First-principles data

Titanium incorporated on the antimony sublattice (Ti_Sb) in monoclinic O4RhSb (space group P2_1/c, monoclinic) (25% Ti) was studied in SCAN+rVV10, where its net magnetic moment of the simulation cell (spin only) equals 1 μB and its largest single-site spin moment (m_max) equals 0.203 μB. Antimony incorporated on the selenium sublattice (Sb_Se) (site 2 of 3) in rhombohedral Cd5Se3Te4Zn2 (space group R3m, rhombohedral) (1 in 9) was studied in PBEsol (remark: doubtful), where its net magnetic moment of the simulation cell (spin only) equals 0.365 μB and its largest single-site spin moment (m_max) equals 0.047 μB. Titanium incorporated on the antimony sublattice (Ti_Sb) (site 1 of 2) in rhombohedral GeSb2Te4 (space group R3m, rhombohedral) (1 in 8) was studied in SOGGA11 (remark: doubtful), where its net magnetic moment of the simulation cell (spin only) equals 0.097 μB and its largest single-site spin moment (m_max) equals 0.072 μB. A neutral vacancy on the iodine sublattice (V_I) in tetragonal Br5Cs2IZr (space group I4mm, tetragonal) (36-atom cell) was studied in PBEsol, where its net magnetic moment of the simulation cell (spin only) equals 1 μB and its largest single-site spin moment (m_max) equals 0.192 μB. Zirconium incorporated on the calcium sublattice (Zr_Ca) in cubic calcium fluoride (CaF2) (space group Fm-3m, cubic) (1 in 8) was studied in r2SCAN+rVV10, where its net magnetic moment of the simulation cell (spin only) equals 2 μB and its largest single-site spin moment (m_max) equals 1.110 μB. Within HSE06, S substituting for O (6-fold site) in BaLaFeNbO6 (space group I-4) (1 in 24) is found to have a net magnetic moment of the simulation cell (spin only) of 16 μB and a largest single-site spin moment (m_max) of 3.592 μB. Neutral hydrogen at an interstitial site (H_i) in tetragonal rubidium manganese fluoride (Rb2MnF5) (space group P4/mmm, tetragonal) (32-atom cell) was studied in r2SCAN (remark: doubtful), where its net magnetic moment of the simulation cell (spin only) equals 0.018 μB and its largest single-site spin moment (m_max) equals 3.830 μB. Antimony incorporated on the sulfur sublattice (Sb_S) (5-fold site) in orthorhombic strontium tin sulfide (SrSnS3) (space group Cmcm, orthorhombic) (1 in 18) was studied in PBEsol+SOC (remark: doubtful: the moment doesn't fit the electron count, so bands are partly filled on this k-mesh), where its net magnetic moment of the simulation cell (spin only) equals 0.810 μB, its largest single-site spin moment (m_max) equals 0.213 μB and its maximum magnitude of the site-projected orbital moment equals 0.028 μB. Within BLYP, B substituting for Zn in pyrite-type ZnO2 (1 in 8) is found to have a net magnetic moment of the simulation cell (spin only) of 1 μB and a largest single-site spin moment (m_max) of 0.412 μB. Within HSE06, selenium incorporated on the bismuth sublattice (Se_Bi) in hexagonal AsBiK4Na2 (space group P-6m2, hexagonal) (1 in 4) (remark: doubtful) is found to have a net magnetic moment of the simulation cell (spin only) of 0.253 μB and a largest single-site spin moment (m_max) of 0.004 μB. Within mBEEF, In substituting for Sn (site 2 of 2) in SnTaO3 (space group C2) (1 in 6) (remark: doubtful: the moment doesn't fit the electron count, so bands are partly filled on this k-mesh) is found to have a net magnetic moment of the simulation cell (spin only) of 0.778 μB and a largest single-site spin moment (m_max) of 0.093 μB. Within HISS, gadolinium incorporated on the cadmium sublattice (Gd_Cd) in chalcopyrite As2CdSn (space group I-42d, tetragonal) (1 in 8) (remark: doubtful) is found to have a net magnetic moment of the simulation cell (spin only) of 7.001 μB and a largest single-site spin moment (m_max) of 7.064 μB. Nb substituting for Ba (site 1 of 3) in Ba5Ta4O15 (space group P-3m1) (1 in 5) was studied in HSE06, where its net magnetic moment of the simulation cell (spin only) equals 1 μB and its largest single-site spin moment (m_max) equals 0.818 μB. Within LDA, zinc incorporated on the copper sublattice (Zn_Cu) in stannite CoCu2GeS4 (1 in 8) (remark: not the ground state) is found to have a net magnetic moment of the simulation cell (spin only) of 11 μB and a largest single-site spin moment (m_max) of 2.068 μB. Arsenic incorporated on the selenium sublattice (As_Se) (next to 3 Hf) in trigonal Hf2PtS4Se2 (space group P3m1, trigonal) (12.5% As) was studied in LDA (remark: doubtful), where its net magnetic moment of the simulation cell (spin only) equals 0.121 μB and its largest single-site spin moment (m_max) equals 0.018 μB. Within r2SCAN+rVV10, a neutral Ge vacancy in Lu2Ge2O7 (space group C2/m) (33-atom cell) is found to have a net magnetic moment of the simulation cell (spin only) of 4 μB and a largest single-site spin moment (m_max) of 0.907 μB. A neutral vacancy on the gallium sublattice (V_Ga) (site 6 of 7) in monoclinic As3Ga7P4 (space group Cm, monoclinic) (42-atom cell) was studied in r2SCAN+D3(BJ) (remark: doubtful: the moment doesn't fit the electron count, so bands are partly filled on this k-mesh), where its net magnetic moment of the simulation cell (spin only) equals 1.667 μB and its largest single-site spin moment (m_max) equals 0.285 μB. Within mBEEF, a neutral Zn vacancy (4-fold site) in Zn2TiO4 (space group Imma) (28-atom cell) is found to have a net magnetic moment of the simulation cell (spin only) of 2 μB and a largest single-site spin moment (m_max) of 0.209 μB. Within LDA, niobium incorporated on the antimony sublattice (Nb_Sb) in rhombohedral Sb2SnTe4 (space group R-3m, rhombohedral) (1 in 8) is found to have a net magnetic moment of the simulation cell (spin only) of 1.995 μB and a largest single-site spin moment (m_max) of 1.271 μB. Within OFR2, a neutral vacancy on the arsenic sublattice (V_As) (site 2 of 2) in monoclinic As2In3P (space group P2_1, monoclinic) (24-atom cell) (remark: doubtful: the moment doesn't fit the electron count, so bands are partly filled on this k-mesh) is found to have a net magnetic moment of the simulation cell (spin only) of 0.662 μB and a largest single-site spin moment (m_max) of 0.105 μB. Within HSE06+D3(BJ), I substituting for S (site 2 of 3) in Sb4S3SeTe2 (space group R3m) (16.7% I) (remark: doubtful) is found to have a net magnetic moment of the simulation cell (spin only) of 0.975 μB. Within PBEsol, a neutral Tl-on-Mo antisite (5-fold site) in TlMo2O2Cl7 (space group P-1) (24-atom cell) is found to have a net magnetic moment of the simulation cell (spin only) of 1 μB. Lead incorporated on the aluminum sublattice (Pb_Al) in aluminum arsenide (AlAs) (1 in 27) was studied in optB88-vdW+U (remark: doubtful), where its net magnetic moment of the simulation cell (spin only) equals 0.242 μB and its largest single-site spin moment (m_max) equals 0.027 μB. Within SCAN+rVV10, a neutral vacancy on the oxygen sublattice (v_O) (site 5 of 5) in triclinic NiO10Se2V2 (space group P-1, triclinic) (30-atom cell) is found to have a net magnetic moment of the simulation cell (spin only) of 6 μB and a largest single-site spin moment (m_max) of 1.673 μB. Sb substituting for S (site 1 of 3) in orpiment (As2S3) (space group P21/c) (1 in 24) was studied in MS1, where its net magnetic moment of the simulation cell (spin only) equals 1 μB and its largest single-site spin moment (m_max) equals 0.292 μB. P substituting for S (site 2 of 2) in Ag2In2S3Te (space group C2) (1 in 12) was studied in r2SCAN, where its net magnetic moment of the simulation cell (spin only) equals 1 μB and its largest single-site spin moment (m_max) equals 0.284 μB. Na substituting for Si in Mg2SiO4 (space group Cmc21) (1 in 6) was studied in r2SCAN (remark: doubtful), where its net magnetic moment of the simulation cell (spin only) equals 3 μB. Within PBEsol, fluorine incorporated on the oxygen sublattice (F_O) (site 2 of 7) in triclinic BaCdO7P2 (space group P-1, triclinic) (1 in 28) is found to have a net magnetic moment of the simulation cell (spin only) of 1 μB and a largest single-site spin moment (m_max) of 0.124 μB. Within r2SCAN, zinc incorporated on the niobium sublattice (Zn_Nb) in monoclinic wolframite NbO4Sc (1 in 4) is found to have a net magnetic moment of the simulation cell (spin only) of 3 μB and a largest single-site spin moment (m_max) of 0.712 μB. Within LDA, a neutral tellurium antisite on the chlorine site (Te_Cl) in trigonal ClSbTe (space group P3m1, trigonal) (27-atom cell) (remark: doubtful: the moment doesn't fit the electron count, so bands are partly filled on this k-mesh) is found to have a net magnetic moment of the simulation cell (spin only) of 0.662 μB and a largest single-site spin moment (m_max) of 0.130 μB. Within LDA, gold incorporated on the silicon sublattice (Au_Si) in alpha-quartz O2Si (16.7% Au) is found to have a net magnetic moment of the simulation cell (spin only) of 1 μB and a largest single-site spin moment (m_max) of 0.192 μB. Bismuth incorporated on the tin sublattice (Bi_Sn) in monoclinic tin titanium oxide (SnTiO3) (space group Pm, monoclinic) (1 in 6) was studied in PBEsol (remark: doubtful), where its net magnetic moment of the simulation cell (spin only) equals 0.332 μB and its largest single-site spin moment (m_max) equals 0.066 μB.